Simulation summary

With SevenNet-l3i5 (machine-learned potential), we obtain for MgHfIrGa in #216 a V/N of 17.1 Å³/atom.
With r²SCAN, we obtain for TiMoGe in #25 a calculated E_g of 0.00 eV.
With PBEsol, we obtain for Rb4HCl3 in #65 a mean electronic dielectric constant ε_∞ of 2.498 and a polarization-averaged long-wavelength refractive index of 1.580.
With HSE06, we obtain for hexagonal vanadium disilicide a density of states within about 0.2 eV of the Fermi energy of 0.372 states/eV per atom.
With EAM (force field), we obtain for MgAg2Cu in #139 (biaxial ε_∥ = +1.2%, (110) plane) a lowest Γ-point phonon frequency excluding acoustic modes (imaginary reported as negative) of 104.4 cm⁻¹.
Calculations on InGaAl2SbAs3 in #8 with r²SCAN yield a ΔE_f of -0.43 eV/atom.
With PBEsol, we obtain for In5As4P in #44 a bulk elastic modulus of 58 GPa.
With r²SCAN, we obtain for MgGa2HfO6 in #146 ([11-20] axis strained by +2.4%, remaining dimensions unchanged) an energy difference ΔE with respect to the unstrained lattice of 6.115 meV per atom and a uniaxial stress (tension positive) of 7.629 GPa.
Calculations on Nb2WMo in #35 with r²SCAN yield a calculated E_g of 0.00 eV.
With MGGAC, we obtain for Al5As4Sb in #82 (+1.6% uniaxial deformation along [001]) a calculated E_g of 2.13 eV.
Calculations on AuInTe2 in #1 (biaxial ε_∥ = +0.8%, (001) plane) with MS0 yield an average in-plane normal stress (+ tensile, − compressive) of 0.386 GPa.
With WC, we obtain for CdSnSe2 in #123 a V/N of 24.7 Å³/atom.
With HSE06, we obtain for BaIr in #194 a calculated E_g of 0.00 eV.
Calculations on MgZnCd2S3Se in #8 with HSE06 (remark: doubtful: it includes the strain energy of another functional's geometry) yield a formation energy referenced to the Cm phases of MgCd3S3Se and MgZn3S3Se of -0.326 meV per atom.
Calculations on Ba2Mg2P2O in #194 with PBEsol yield a bulk elastic modulus of 57 GPa.
With r²SCAN, we obtain for LaAg2Al2 in #139 (under 6 GPa pressure) a lowest Γ-point phonon frequency excluding acoustic modes (imaginary reported as negative) of 72.29 cm⁻¹.